Computed values

Compound	Space group	Case	Theory	Remark	Result
Ba3Cr2O8	C2	(001) surface, ending in Ba over 3 O	r2SCAN+U	-	out-of-plane displacement of outer barium atoms (positive away from the slab centre) -0.15 angstrom
hexagonal V5Ge3	P63/mcm	(0001)-oriented surface, terminated by a half layer of V over V3Ge3	r2SCAN	-	out-of-plane displacement of outer vanadium atoms (positive away from the slab centre) -0.12 angstrom
Y2PdSi2	C2/m	(010) surface, ending in Y2PdSi2 over Y2PdSi2	r2SCAN	-	out-of-plane displacement of outer yttrium atoms (positive away from the slab centre) -0.05 angstrom; out-of-plane displacement of outer palladium atoms (positive away from the slab centre) -0.17 angstrom
Ni2TaGa	Fm-3m	(100) surface, ending in half a plane of Ni over TaGa	r2SCAN	-	out-of-plane displacement of outer nickel atoms (positive away from the slab centre) -0.23 angstrom
monoclinic CuCaBaO3	C2/m	(001)-oriented surface, terminated by Ba over O	r2SCAN	The ionisation energy lies outside the usual range, so it may be wrong	out-of-plane displacement of outer barium atoms (positive away from the slab centre) -0.16 angstrom
orthorhombic IrBi3O7	Cmcm	(110)-oriented surface, terminated by a half layer of Bi over Bi	r2SCAN	-	out-of-plane displacement of outer bismuth atoms (positive away from the slab centre) -0.36 angstrom
orthorhombic RhRu2LaB2	Cmmm	(110)-oriented surface, terminated by a half layer of LaRu over B	r2SCAN	-	out-of-plane displacement of outer lanthanum atoms (positive away from the slab centre) -0.40 angstrom; out-of-plane displacement of outer ruthenium atoms (positive away from the slab centre) -0.20 angstrom
monoclinic K3BAs2	C2/c	(11-1)-oriented surface, terminated by K over As	r2SCAN+rVV10	-	out-of-plane displacement of outer potassium atoms (positive away from the slab centre) -0.30 angstrom
tetragonal Ga2InMg2	P4/mbm	(100)-oriented surface, terminated by a half layer of In over Ga	r2SCAN	-	out-of-plane displacement of outer indium atoms (positive away from the slab centre) -0.17 angstrom
hexagonal NiZr2P2	P63/mmc	(10-10)-oriented surface, terminated by P (out of Zr2P) over 2 Zr (out of Zr2P) and Ni2P2	r2SCAN	-	out-of-plane displacement of outer phosphorus atoms (positive away from the slab centre) -0.11 angstrom
hexagonal In2Pt3	P63/mmc	(10-11)-oriented surface, terminated by PtIn over In2Pt3	r2SCAN	-	out-of-plane displacement of outer indium atoms (positive away from the slab centre) -0.11 angstrom; out-of-plane displacement of outer platinum atoms (positive away from the slab centre) -0.28 angstrom
orthorhombic InNi2Y2	Cmmm	(110)-oriented surface, terminated by Y over Ni	r2SCAN	-	out-of-plane displacement of outer yttrium atoms (positive away from the slab centre) -0.12 angstrom
hexagonal PdLaAs	P63/mmc	(10-10)-oriented surface, terminated by a half layer of La over PdAs	r2SCAN	-	out-of-plane displacement of outer lanthanum atoms (positive away from the slab centre) -0.36 angstrom
orthorhombic ordered ScSe0.2S0.8	Immm	(011)-oriented surface, terminated by a half layer of Se over Sc	r2SCAN	-	out-of-plane displacement of outer selenium atoms (positive away from the slab centre) 0.17 angstrom
orthorhombic HgBa2S3	Pnma	(100)-oriented surface, terminated by Ba over S	r2SCAN+rVV10	-	out-of-plane displacement of outer barium atoms (positive away from the slab centre) -0.40 angstrom
tetragonal ordered MgTe0.5S0.5	I-42d	(101)-oriented surface, terminated by a half layer of Mg over Te	r2SCAN+rVV10	-	out-of-plane displacement of outer magnesium atoms (positive away from the slab centre) -0.67 angstrom
orthorhombic NiLaB3O7	Cmme	(110)-oriented surface, terminated by a half layer of BO over O	r2SCAN+U	-	out-of-plane displacement of outer oxygen atoms (positive away from the slab centre) -0.93 angstrom; out-of-plane displacement of outer boron atoms (positive away from the slab centre) -0.12 angstrom
monoclinic tantalum triselenide	P21/m	(10-1)-oriented surface, terminated by Se over Se and Se	r2SCAN+rVV10	-	out-of-plane displacement of outer selenium atoms (positive away from the slab centre) 0.01 angstrom
monoclinic MgH6S4O16	P21/c	(001)-oriented surface, terminated by O over HO (out of HO2), H (out of HO2), O, O, a half layer of S, HO, 2 O (out of HO2), O (out of HO2) and Mg	r2SCAN+rVV10	-	out-of-plane displacement of outer oxygen atoms (positive away from the slab centre) 0.12 angstrom
paraelectric tin thiohypodiphosphate	-	(011)-oriented surface, terminated by SnS over 2 S	r2SCAN	-	out-of-plane displacement of outer tin atoms (positive away from the slab centre) -0.54 angstrom; out-of-plane displacement of outer sulfur atoms (positive away from the slab centre) -0.01 angstrom
orthorhombic Zr6ON2	Pnnm	(112)-oriented surface, terminated by Zr over Zr and N	r2SCAN	-	out-of-plane displacement of outer zirconium atoms (positive away from the slab centre) -0.23 angstrom
orthorhombic PdBaAs2	Cmcm	(010)-oriented surface, terminated by As over Ba	r2SCAN	-	out-of-plane displacement of outer arsenic atoms (positive away from the slab centre) -0.23 angstrom
Cr7Al45	C2/m	(001) surface, ending in half a plane of Al over Al and Al	r2SCAN	-	out-of-plane displacement of outer aluminum atoms (positive away from the slab centre) 0.17 angstrom
monoclinic niobium tetrachloride	C2/m	(20-1)-oriented surface, terminated by 3 Cl over Cl	r2SCAN+rVV10	-	out-of-plane displacement of outer chlorine atoms (positive away from the slab centre) 0.02 angstrom